DFT results

1. Ti4W (P21/m), (010) surface, 9.1 Å film: HISS workfunction 4.57 eV
2. Pb5SSe2Te2 (C2/m), (010) surface, 4.4 Å film: HSE06 (remark: doubtful: it includes the strain energy of another functional's geometry) surface energy per unit area 0.17 J/m^2
3. tetragonal Sr$_2$Pd (I4/mcm): PBEsol atomic volume 31.9 Å3/atom
4. tetragonal Rb$_2$NbO$_3$F (I4mm): r²SCAN+D3(BJ) E$_{form}$ -2.82 eV atom⁻¹
5. hexagonal ordered Mg$_{0.625}$Zn$_{0.375}$ (P6$_3$/mcm), Au$_\text{Mg}$ defect (8-fold site), 1 of 20 replaced: HSE06 (remark: doubtful: it includes the strain energy of another functional's geometry) substitution energy E$_{sub}$ -0.98 eV
6. monoclinic copper germanium telluride (Cu$_2$GeTe$_3$) (Cc), Ga$_\text{Ge}$ defect, 1 of 6 replaced: HSE06 substitution energy E$_{sub}$ -0.77 eV
7. monoclinic Cs$_2$GeSeTe (P2$_1$/m): SevenNet-0 (machine-learned potential) atomic volume 46.0 Å3/atom
8. hexagonal Zr$_2$VC (P6$_3$/mmc), (11$\bar{2}$0)-oriented surface, 8.0 Å thin film: PET-OMat-S (machine-learned potential) surface energy per unit area 1.41 J/m^2
9. trigonal NaHgBiF$_6$ (P3), F$_\text{i}^{×}$ defect, supercell size: 27 atoms: TASK cell spin magnetic moment 1 μ_B, maximum local spin moment 0.624 μ_B
10. orthorhombic Li$_2$BaAsP (Fmm2): LDA atomic volume 19.7 Å3/atom
11. monoclinic AgPtAu$_2$Al$_4$ (P2$_1$): PET-OMat-S (machine-learned potential) B$_0$ 105 GPa
12. Sc3RhCu2 (P-3m1): r2SCAN atomic volume 16.8 Å3/atom
13. orthorhombic lead monoxide (PbO) (Pnma): LAK m$_h$* (harmonic average over directions) 1.970 mₑ
14. tetragonal ZrPdIn$_5$ (P4/mmm), V$_\text{Pd}^{×}$ defect, supercell size: 28 atoms: r2SCAN mean outward NN displacement Δr around the defect -0.120 Å, displacement d$_{max}$ of the most displaced host atom 0.120 Å
15. A15 Cr$_3$Ir, Pt$_\text{Ir}$ defect, 1 of 8 replaced: r2SCAN a 4.615 Å, average nearest-neighbor distance at the 12-coordinate dopant site 2.602 Å, volumetric strain based on volume per atom 0.230 %
16. ilmenite LN: DD-RSH-CAM theoretical maximum gap around the Fermi energy 7.071 eV, theoretical HOMO-LUMO energy gap ΔE$_{HL}$ 7.071 eV; vs observed: LiNbO3 (trigonal, R3c): band gap = 4.2 eV (single crystal)
17. Pb7Se4Te3 (Cm), I substituting for Se (site 2 of 4), 1 in 12: PBEsol a 7.710 Å, unit cell dimension b 4.428 Å, c-axis lattice parameter 25.49 Å, average nearest-neighbor distance at the 6-coordinate dopant site 3.324 Å, volumetric strain based on volume per atom 1.448 %
18. monoclinic ordered MoSSe$_{0.5}$Te$_{0.5}$ (C2/m), two-dimensional crystal, layer count 2: HSE06+D3 electron affinity χ 4.22 eV
19. tetragonal K$_3$H$_2$F (I4/mmm), O$_\text{F}$ defect, 1 of 9 replaced: r²SCAN+D3(BJ) cell spin magnetic moment 1 μ_B, maximum local spin moment 0.917 μ_B
20. monoclinic PdAu$_3$Al (C2/m), (001)-oriented surface, 18.4 Å thin film: PBEsol workfunction 4.74 eV
21. orthorhombic ordered PbSe$_{0.5}$Te$_{0.5}$ (Pmn2$_1$), (100)-oriented surface, 6.8 Å thin film: HSE06 surface energy per unit area 0.38 J/m^2
22. hexagonal CaGa$_2$As$_2$ (P6$_3$/mmc), In$_\text{Ga}$ defect, 1 of 28 replaced: AM05 (remark: doubtful: it includes the strain energy of another functional's geometry) substitution energy E$_{sub}$ 0.25 eV
23. monoclinic Ti$_6$CN$_3$ (P2$_1$/m), (001)-oriented surface, 8.3 Å thin film: HSE06 (remark: doubtful: it includes the strain energy of another functional's geometry) surface energy per unit area 2.73 J/m^2
24. monoclinic Nb$_2$NiGe$_2$ (C2/m), (100)-oriented surface, 8.6 Å thin film: HSE06 D(E) averaged from about 0.2 eV below to about 0.2 eV above E$_F$ 0.396 states/eV per atom